DFT results

When the gas-phase dissociation TaEt → Ta + C2H5 is calculated with CCSD(T)//ωB97X-D3(BJ) (remark: not checked against measurements; an atom's spin-orbit lowering may be too small), the bond dissociation energy at 0 K is 2.28 eV.